When a Zn atom (bonded to 4 O; 3.08 Å from the defect) at an O vacancy holding one H (charge -1; as H on metal; the missing O was bonded to 1 In and 3 Zn; nearest metals Zn at 1.5 Å, Zn at 1.8 Å, In at 2.0 Å, Zn at 2.5 Å and Zn at 3.1 Å) in amorphous indium-zinc oxide (1:3 In:Zn) is calculated with r2SCAN (remark: not checked against measurements; a learned potential made the glass; it may ionize in a larger cell; metals trap two of the electrons, and in HSE06 such forms are almost never as stable as charge +1; without the cell's charged background, about 0.2 eV higher per unit of positive charge; with the core hole its sign may differ), the ΔE_B(Zn 1s, initial state) with respect to the pristine-film Zn average is 0.26 eV and the Zn 1s binding energy shift in the initial-state approximation, relative to the same atom without the defect is 0.09 eV. We ran rev-vdW-DF2 on Ru(CO)₅ on the (0001) surface of ruthenium precovered with 10.1 hydrogen atoms per nm² (surface cell area 1.59 nm²) (remark: a ligand is bound by another atom than usual; an adsorbed state may be short-lived; it may split as it lands; the search may have missed a lower arrangement of the layer) and found that its net adsorbate charge (Bader partitioning of the electron density) is -1.09 e, its adsorption-induced work function change is 0.29 eV and its highest adsorbate normal-mode frequency (harmonic approximation) is 2035 1/cm. When an O vacancy with added S near the interface of amorphous Al2O3 on amorphous InGaZnO4 (2.4 Å into the amorphous InGaZnO4 from interface 1) is calculated with HSE06 (remark: one site in one model; a metastable level; the glass itself may hold the carrier; includes a wider rearrangement of the stack; this method missed its lab check), the (+3/+2) charge transition level above the VBM of amorphous InGaZnO₄ is 0.59 eV. When the reaction Al(CH3)F2* → Al(CH3)F* + F* on Al/Ir-terminated IrAl(110) is calculated with harmonic transition-state theory on rev-vdW-DF2 (remark: this method missed its lab check on barriers), the base-10 logarithm of the forward reaction rate constant in s⁻¹ at 200 °C is 6.0, the base-10 logarithm of the forward reaction rate constant in s⁻¹ at 300 °C is 7.3, the base-10 logarithm of the forward reaction rate constant in s⁻¹ at 400 °C is 8.2, the log10 k_b (s⁻¹ per site, unit coverages) at 300 °C is 12.3 and the log10 of the reactive sticking coefficient at 300 °C is 0.0. We ran rev-vdW-DF2//r2SCAN+rVV10 on bis(cyclopentadienyl)dihydridomolybdenum adsorbed on a full inhibitor layer of aniline (bound by aniline + OH* → C6H6N* + H2O; 4.5 per nm²), less one molecule per cell, on amorphous Al₂O₃ surface with an OH density of 7.2 nm⁻² (1.11 nm² supercell) (remark: not checked against measurements; one patch of a glass that a learned potential made; the slab has a lower form) and found that its adsorption energy for molecular (undissociated) adsorption, negative if favourable is -0.58 eV. We ran optB88-vdW//r2SCAN+rVV10 on the reaction O-H* + Si3H8 → O-SiH(SiH3)2* + H2 on methylated amorphous SiO₂ with 2.8 × 10¹⁴ Si-CH₃/cm² and 1.4 × 10¹⁴ OH/cm² (SiOCH model) (1.45 nm² supercell) (remark: r2SCAN+rVV10 missed its lab check on barriers; one patch of a glass that a learned potential made; the slab may have a lower form) and found that its transition-state energy relative to the adsorbed state is 1.65 eV and its apparent activation energy relative to the separated reactants is 0.94 eV. We ran r2SCAN on a MIM capacitor stack with an amorphous SiO₂ dielectric, Mo(110) electrodes and 1.8 added O atoms per nm² (remark: one small model of the interface) and found that its sheet density of Bader electrons gained by the electrode is -4.57 per nm². When the vacancy-vacancy pair (VC–VC) in 4H-SiC (4H polytype, charge -1, spin 1/2, on the quasi-cubic site of C and the quasi-cubic site of C, about C1 symmetry, nucleus: Si with 3 C at 1.87 to 1.93 Å, 3.12 Å from the atom with the most spin) is calculated with r2SCAN on HSE06 geometries, the spin-up minus spin-down electron count in the atom's Voronoi cell is 0.106 electrons. When gaseous WO2 is calculated with ωB97M-V//ωB97X-D3(BJ) (remark: spin-contaminated), the singlet–triplet splitting E(T) − E(S) is 17.9 kJ/mol. When the gas-phase electron-impact dissociative ionization ZrH₂Cl₂ + e⁻ → H⁺ + ZrHCl₂ + 2e⁻ is calculated with ωB97M-V//ωB97X-D3(BJ) (remark: not checked against measurements), the thermochemical threshold at 0 K is 16.44 eV. When the reaction Mo(cht)(CO)3 → Mo(cht)(CO)2* + CO (Mo(cht)(CO)3 = tricarbonyl(cycloheptatriene)molybdenum) on amorphous Ta₂O₅ surface with an OH density of 4.7 nm⁻² (cell footprint 1.27 nm², gas pressure set to 10 Pa) is calculated with transition-state theory on HSE06-D3(BJ)//r2SCAN+rVV10 (remark: r2SCAN+rVV10 missed its lab check on sticking probabilities; one patch of a glass that a learned potential made; other bonds change too; the slab has a lower form), the Arrhenius activation energy of the surface reaction starting from the adsorbed state at 250 °C is 1.79 eV, the log10 of the surface reaction rate constant relative to the adsorbed state, k in s⁻¹, T = 250 °C is -5.1, the log10(k_−1/s⁻¹) for the reverse step at 250 °C is 5.0 and the log10 of the reactive uptake coefficient at 250 °C is -9.4. When O at the (3 4̄ 0)/(2 1̄1 10) Σ75 asymmetric GB (52.2°) of fcc Cu (lowest-energy structure located, 8.34 solutes per nm²) is calculated with RPBE (remark: not checked against measurements; a lower structure may exist), the mean segregation energy per solute atom from the most favorable site in bulk Cu, negative if bound is -1.09 eV. We ran r2SCAN on an extra La atom in phosphosilicate glass with one P to eight Si (charge +1, mean over cells) (remark: not checked against measurements; the glass is a bond-switching model; a lower path may be missing; a saddle is unconfirmed) and found that its ΔE‡ for 10 Å migration from the lowest-energy site is 2.83 eV. We ran HSE06 on r2SCAN geometries on an O atom (neighbours Ga at 1.83 Å (which has 4 O), Zn at 1.93 Å (4 O), Zn at 2.01 Å (5 O), Ga at 2.28 Å (5 O); 2.53 Å from the defect) at interstitial H (charge 0; as H on metal; nearest metals Zn at 1.8 Å, Zn at 1.8 Å, Ga at 2.9 Å, Ga at 2.9 Å and Zn at 3.2 Å) in amorphous oxide with a metal composition of In:Ga:Zn = 1:3:6 (remark: a learned potential made the glass; the structure isn't a minimum in HSE06; this form is never the stable one in HSE06) and found that its contact hyperfine parameter for O-17 is -25.5 MHz, its principal value of A(¹⁷O) with the smallest magnitude is -10.9 MHz, its ¹⁷O hyperfine tensor eigenvalue of second-largest magnitude is -11.0 MHz and its ¹⁷O hyperfine tensor eigenvalue of greatest magnitude is -54.7 MHz. We ran r2SCAN with semicore states on an O atom (bonded to 2 In and 1 Zn at 1.94 to 2.14 Å) in amorphous oxide with a metal composition of In:Ga:Zn = 3:1:2 (melt-quench model no. 5, without defects) (remark: such values missed their lab check; a learned potential made the glass; the sign means little, as η is near 1) and found that its ¹⁷O quadrupole coupling constant (C_Q) is -5.71 MHz. When Mg at the coincidence interface of Cu(111) with N-terminated TiN(111) (one solute atom per 0.66 nm², matched at 4:3 surface cells, rotated by 30°, TiN strained by -2.4% and -2.4%) is calculated with RPBE (remark: the same calculation in r2SCAN missed its lab check; an idealized interface, with no sites tried inside the TiN; the two sides sheared, so it depends on the coverage), the change in ideal work of separation per segregant atom, Rice-Wang thermodynamic model, segregant on the Cu fracture surface (negative if embrittling) is 0.80 eV. We ran r2SCAN ΔSCF on r2SCAN+rVV10 geometries on an F atom (bonded to C; one of 2 alike) of intact adsorbed CHF3 on OH-terminated amorphous HfO₂ (6.7 OH nm⁻²) (surface coverage 0.84 nm⁻²) (remark: not checked against measurements; one small patch, and a learned potential made the glass) and found that its F 1s BE shift (reference: F attached to C in CHF₃ vapor) is -1.20 eV, its initial-state contribution to the F 1s core-level shift relative to F bonded to C in gas-phase CHF₃ is 0.17 eV and its screening term in ΔE_B(F 1s) relative to C-bound F in CHF₃(g) is -1.37 eV. When the gas-phase reaction InMe2(NEtMe) → InMe2(NHMe) + C2H4 is calculated with ωB97M-V//PBE0-D3(BJ) (remark: not checked against measurements), the 298 K reaction enthalpy is 78.1 kJ/mol, the reaction free energy at 298 K and 1 bar is 29 kJ/mol, the reaction free energy at 500 K and 1 bar is -6 kJ/mol and the reaction free energy at 700 K and 1 bar is -41 kJ/mol. We ran PW6B95-D3(BJ)//ωB97X-D3(BJ) on the reactant complex of the gas-phase ligand exchange NbBr5 + AlCl3 → NbBr4Cl + AlBrCl2 (singlet) (remark: not checked against measurements) and found that its H_rel (298 K, separated reactants as zero) is -63.1 kJ/mol. When O₂ on the (111) surface of iridium precovered with 5.8 oxygen atoms per nm² (surface cell area 1.03 nm²) is calculated with rev-vdW-DF2, the net adsorbate charge (Bader partitioning of the electron density) is -0.64 e, the adsorption-induced work function change is 0.22 eV and the highest adsorbate normal-mode frequency (harmonic approximation) is 724 1/cm. We ran PBEsol ΔSCF on HSE06 geometries on an In atom (bonded to 1 O at 2.25 Å and 3 As at 2.59 to 2.65 Å; bonded to the added O; 5.5 Å into the In0.5Ga0.5As from the interface) at O on As's site with added H (charge 0; 4.4 Å into the In0.5Ga0.5As from the interface) in a stack of As-terminated In₀.₅Ga₀.₅As(001) capped with Al₂O₃ (remark: atoms' shifts narrowly missed their lab check; one small model of the interface; the alloy is an ordered stand-in) and found that its In 3d BE shift vs. the same atom without the defect is 0.25 eV, its In 3d core-level shift in the initial-state approximation, with respect to the same atom in the absence of the defect is 0.14 eV and its ΔE_B^final(In 3d), screening term only, vs. the same atom without the defect is 0.11 eV. When an In atom (bonded to 6 O; 3.49 Å from the defect) at interstitial H (charge -1; as a hydroxyl; nearest metals In at 2.6 Å, Zn at 2.6 Å, In at 2.6 Å, Zn at 2.7 Å and In at 2.9 Å) in amorphous indium-zinc oxide (1:1 In:Zn) is calculated with LAK on r2SCAN geometries (remark: such values missed their lab check, which had only other elements; a learned potential made the glass; it may ionize in a larger cell; metals trap two of the electrons, and in HSE06 such forms are almost never as stable as charge +1), the ¹¹⁵In quadrupole coupling C_Q (eQV_zz/h) is 201 MHz. We ran r2SCAN-D4/SMD//B3LYP-D4 on aqueous-phase scission of the silicon–oxygen bond in Si(OSiH₃)F₂-OSiH₃ (a molecular model for SiO₂) by H₂SO₄ (associative mechanism, 3 additional explicit waters, preformed etchant complex at 1 mol/L) (remark: this method missed its lab check; in ωB97M-V/SMD it lies below a neighboring minimum, so is no barrier from that side) and found that its Gibbs free energy change from the isolated reactants to the second transition state (hydrogen transfer) at 25 °C is 62.4 kJ/mol and its Gibbs free energy of TS3 (Si-O bond cleavage and H transfer) relative to the separated reactants at 25 °C is 64.7 kJ/mol. We ran r2SCAN+rVV10 on a regular Al-O bond near the interface of a-Al₂O₃ deposited on bixbyite In₂O₃(001) (0.4 Å into the amorphous Al2O3 from interface 1, total charge 0, reaction: Al-O + H2O → Al-OH + H-O) (remark: one path at one site in one model; the bonds that change differ from those named; not checked against measurements) and found that its forward energy barrier is 1.24 eV, its activation energy of the reverse reaction is 0.95 eV and its ΔE_rxn is 0.29 eV.